Simulation summary

W4P4Se5S6 [P3]
functional: r2SCAN+rVV10
ΔH<sub>f</sub>: -0.5 eV atom⁻¹

Bi2ClF5 [Cm]
functional: optB86b-vdW
atomic volume: 16 Å^3/atom